First-principles data

Zr substitution for Cu at the (101)[010] symmetric tilt GB in CuAl2 (θ phase), optimal segregation site, A = 0.92 nm² per solute atom by r2SCAN meta-GGA (remark: a lower structure of the clean boundary exists; a lower, rearranged form isn't counted) => shortest Zr-Cu distance from the solute 2.69 Å, shortest Zr-Al distance from the solute 2.73 Å, Voronoi volume of the Zr solute 17.7 Å³